Compound & Space group & Method & Result \\
\hline
Ti2Pd2Pt5 & C2/m & r²SCAN & field gradient Vzz (Ti) 1.69 ×10²¹ V/m²; field gradient's asymmetry (Ti) 0.43; quadrupole coupling size (Ti) 10.1 MHz; highest NQR line (Ti) 2.12 MHz; field gradient Vzz (Pd) -3.63 ×10²¹ V/m²; field gradient's asymmetry (Pd) 0.73 \\
Ba2AuZn & Amm2 & r²SCAN & field gradient Vzz (Zn) 3.71 ×10²¹ V/m²; field gradient's asymmetry (Zn) 0.79; quadrupole coupling size (Zn) 10.9 MHz; highest NQR line (Zn) 3.00 MHz \\
NaTlPuBr6 & P-31c & r2SCAN+U & field gradient Vzz (Br) 12.6 ×10²¹ V/m²; field gradient's asymmetry (Br) 0.55; quadrupole coupling size (Br) 94.1 MHz; highest NQR line (Br) 49.4 MHz \\
Ba2ScNpO6 & Fm-3m & r2SCAN+U & field gradient Vzz (Ba) 0.59 ×10²¹ V/m²; field gradient's asymmetry (Ba) 0.00; quadrupole coupling size (Ba) 3.36 MHz; highest NQR line (Ba) 1.68 MHz; field gradient Vzz (Sc) 0.153 ×10²¹ V/m²; field gradient's asymmetry (Sc) 0.00 \\
SrCa2PbSe4 & P2/m & r2SCAN+rVV10 & field gradient Vzz (Sr) -1.03 ×10²¹ V/m²; field gradient's asymmetry (Sr) 0.34; quadrupole coupling size (Sr) 7.63 MHz; highest NQR line (Sr) 1.26 MHz; field gradient Vzz (Pb) 0.27 ×10²¹ V/m²; field gradient's asymmetry (Pb) 0.88 \\
TmCrTeO6 & P-31c & r2SCAN+U & field gradient Vzz (O) 9.78 ×10²¹ V/m²; field gradient's asymmetry (O) 0.76; quadrupole coupling size (O) 6.05 MHz; highest NQR line (O) 1.67 MHz \\
Y3Co7Cu2 & R-3m & r²SCAN & field gradient Vzz (Cu) -6.39 ×10²¹ V/m²; field gradient's asymmetry (Cu) 0.00; quadrupole coupling size (Cu) 34.0 MHz; highest NQR line (Cu) 17.0 MHz \\
CaScNi2P2 & P-3m1 & r²SCAN & field gradient Vzz (Ca) -1.19 ×10²¹ V/m²; field gradient's asymmetry (Ca) 0.00; quadrupole coupling size (Ca) 1.18 MHz; highest NQR line (Ca) 0.253 MHz; field gradient Vzz (Sc) -0.79 ×10²¹ V/m²; field gradient's asymmetry (Sc) 0.00 \\
Rb2CdSbH & P21/m & r2SCAN+rVV10 & field gradient Vzz (H) 0.50 ×10²¹ V/m²; field gradient's asymmetry (H) 0.05; quadrupole coupling size (H) 0.034 MHz; highest NQR line (H) 0.026 MHz \\
CsTbS2 & R-3m & r2SCAN+rVV10 & field gradient Vzz (Cs) -17.7 ×10²¹ V/m²; field gradient's asymmetry (Cs) 0.00; quadrupole coupling size (Cs) 1.47 MHz; highest NQR line (Cs) 0.314 MHz; field gradient Vzz (S) -0.198 ×10²¹ V/m²; field gradient's asymmetry (S) 0.00 \\
Zr2IrAs & P2_1/m & r²SCAN & field gradient Vzz (As) -3.08 ×10²¹ V/m²; field gradient's asymmetry (As) 0.23; quadrupole coupling size (As) 23.2 MHz; highest NQR line (As) 11.7 MHz \\
Ba6AgSe2I3 & C2/m & r2SCAN+rVV10 & field gradient Vzz (Ag) -0.46 ×10²¹ V/m²; field gradient's asymmetry (Ag) 0.13; field gradient Vzz (Se) 2.11 ×10²¹ V/m²; field gradient's asymmetry (Se) 0.01 \\
Co3Ga7 & Im-3m & r²SCAN & field gradient Vzz (Co) 1.88 ×10²¹ V/m²; field gradient's asymmetry (Co) 0.00; quadrupole coupling size (Co) 19.1 MHz; highest NQR line (Co) 4.10 MHz \\
MgMoN2 & P63/mmc & r²SCAN & field gradient Vzz (Mg) -0.15 ×10²¹ V/m²; field gradient's asymmetry (Mg) 0.00; quadrupole coupling size (Mg) 0.724 MHz; highest NQR line (Mg) 0.217 MHz; field gradient Vzz (Mo) -4.47 ×10²¹ V/m²; field gradient's asymmetry (Mo) 0.00 \\
Ba5TeS4 & C2/m & r2SCAN+rVV10 & field gradient Vzz (Te) 2.85 ×10²¹ V/m²; field gradient's asymmetry (Te) 0.50 \\
Sc3Ga2Al & Cmmm & r²SCAN & field gradient Vzz (Ga) -0.50 ×10²¹ V/m²; field gradient's asymmetry (Ga) 0.36; quadrupole coupling size (Ga) 2.06 MHz; highest NQR line (Ga) 1.05 MHz; field gradient Vzz (Al) 0.23 ×10²¹ V/m²; field gradient's asymmetry (Al) 0.40 \\
La4Mn3RuSi4 & P-4m2 & r²SCAN & field gradient Vzz (Ru) -0.43 ×10²¹ V/m²; field gradient's asymmetry (Ru) 0.00; quadrupole coupling size (Ru) 4.76 MHz; highest NQR line (Ru) 1.43 MHz \\
BaAu12Ga6 & R-3m & r²SCAN & field gradient Vzz (Ba) -8.37 ×10²¹ V/m²; field gradient's asymmetry (Ba) 0.00; quadrupole coupling size (Ba) 47.8 MHz; highest NQR line (Ba) 23.9 MHz; field gradient Vzz (Ga) 5.04 ×10²¹ V/m²; field gradient's asymmetry (Ga) 0.30 \\
CsNb(PO4)2 & C2/m & r²SCAN & field gradient Vzz (Cs) 4.42 ×10²¹ V/m²; field gradient's asymmetry (Cs) 0.43; quadrupole coupling size (Cs) 0.367 MHz; highest NQR line (Cs) 0.077 MHz; field gradient Vzz (Nb) 2.77 ×10²¹ V/m²; field gradient's asymmetry (Nb) 0.79 \\
BaCa2O3 & P-3m1 & r²SCAN & field gradient Vzz (Ba) -20.8 ×10²¹ V/m²; field gradient's asymmetry (Ba) 0.00; quadrupole coupling size (Ba) 119 MHz; highest NQR line (Ba) 59.3 MHz; field gradient Vzz (Ca) 1.34 ×10²¹ V/m²; field gradient's asymmetry (Ca) 0.00 \\
RbNiIO6 & P312 & r²SCAN & field gradient Vzz (O) -14.1 ×10²¹ V/m²; field gradient's asymmetry (O) 0.72; quadrupole coupling size (O) 8.72 MHz; highest NQR line (O) 2.42 MHz \\
Sc3IrZn3Ge2 & P-62m & r²SCAN & field gradient Vzz (Sc) 1.33 ×10²¹ V/m²; field gradient's asymmetry (Sc) 0.69; quadrupole coupling size (Sc) 7.08 MHz; highest NQR line (Sc) 1.44 MHz; field gradient Vzz (Zn) -3.79 ×10²¹ V/m²; field gradient's asymmetry (Zn) 0.76 \\
Ti3Fe2Ru & P4/mmm & r²SCAN & field gradient Vzz (Fe) -0.41 ×10²¹ V/m²; field gradient's asymmetry (Fe) 0.00; field gradient Vzz (Ru) 2.54 ×10²¹ V/m²; field gradient's asymmetry (Ru) 0.00; quadrupole coupling size (Ru) 28.3 MHz; highest NQR line (Ru) 8.48 MHz \\
Mg4Pt5Cu & P4/mmm & r²SCAN & field gradient Vzz (Cu) -0.57 ×10²¹ V/m²; field gradient's asymmetry (Cu) 0.00; quadrupole coupling size (Cu) 3.01 MHz; highest NQR line (Cu) 1.51 MHz \\
TlSmMo2O8 & Pbcn & r²SCAN & field gradient Vzz (Tl) 5.47 ×10²¹ V/m²; field gradient's asymmetry (Tl) 0.75; field gradient Vzz (Mo) -8.43 ×10²¹ V/m²; field gradient's asymmetry (Mo) 0.39; quadrupole coupling size (Mo) 4.49 MHz; highest NQR line (Mo) 1.31 MHz \\
UNi4Al & F-43m & r²SCAN & field gradient Vzz (U) 0.00 ×10²¹ V/m²; field gradient Vzz (Ni) -5.55 ×10²¹ V/m²; field gradient's asymmetry (Ni) 0.00; quadrupole coupling size (Ni) 21.8 MHz; highest NQR line (Ni) 10.9 MHz; field gradient Vzz (Al) 0.00 ×10²¹ V/m² \\
K2LaCeS4 & P2/m & r2SCAN+rVV10 & field gradient Vzz (La) 5.98 ×10²¹ V/m²; field gradient's asymmetry (La) 0.07; quadrupole coupling size (La) 29.8 MHz; highest NQR line (La) 6.38 MHz \\
Sc12TiAl3 & P4/mmm & r²SCAN & field gradient Vzz (Ti) -1.76 ×10²¹ V/m²; field gradient's asymmetry (Ti) 0.00; quadrupole coupling size (Ti) 10.5 MHz; highest NQR line (Ti) 2.25 MHz \\
SrPt5As2 & Immm & r²SCAN & field gradient Vzz (Sr) 4.70 ×10²¹ V/m²; field gradient's asymmetry (Sr) 0.32; quadrupole coupling size (Sr) 34.7 MHz; highest NQR line (Sr) 5.73 MHz; field gradient Vzz (As) 12.3 ×10²¹ V/m²; field gradient's asymmetry (As) 0.17 \\
FrTlS & Pnma & r2SCAN+rVV10 & field gradient Vzz (Fr) 18.3 ×10²¹ V/m²; field gradient's asymmetry (Fr) 0.93; field gradient Vzz (Tl) -12.6 ×10²¹ V/m²; field gradient's asymmetry (Tl) 0.26; field gradient Vzz (S) -2.55 ×10²¹ V/m²; field gradient's asymmetry (S) 0.03 \\
PrNi4B & P6/mmm & r²SCAN & field gradient Vzz (B) -0.44 ×10²¹ V/m²; field gradient's asymmetry (B) 0.00; quadrupole coupling size (B) 0.432 MHz; highest NQR line (B) 0.216 MHz \\
BaPd3Sb2 & C2/m & r²SCAN & field gradient Vzz (Ba) -5.37 ×10²¹ V/m²; field gradient's asymmetry (Ba) 0.08; quadrupole coupling size (Ba) 30.7 MHz; highest NQR line (Ba) 15.3 MHz \\